Simulation summary

ZrSiO4 [I41/amd], F on O's site next to a vacancy of O, charge 0, spin 1/2, about Cs symmetry, nucleus: F with 2 Zr at 2.09 to 2.28 Å and 1 Si at 2.33 Å, part of the defect, 2.33 Å from the atom with the most spin by PBEsol on HSE06 geometries (remark: this charge is never the stable one) → site spin magnetisation (Voronoi-cell integration) 0.051 electrons